{"compound": "LiScO2", "space_group": "I41/amd", "method": "DD-r2SCANH", "DD-r²SCANH E_g(min. direct) − E_g(fundamental) [eV]": 0.02}
{"compound": "PtCu4Zn2", "space_group": "Immm", "method": "DFT (PBEsol)", "magnetic moment [μB per atom]": 0.00}
{"compound": "AsSeI", "space_group": "P2_12_12_1", "method": "r2SCAN+rVV10", "magnetic moment [μB per atom]": 0.00}
{"compound": "HfAuBe", "space_group": "P-62m", "method": "DFT (r2SCAN)", "ρ_calc [g/cc]": 13.19, "E_coh per atom [eV/atom]": 4.92, "density of states at the Fermi level [per eV per atom]": 0.533}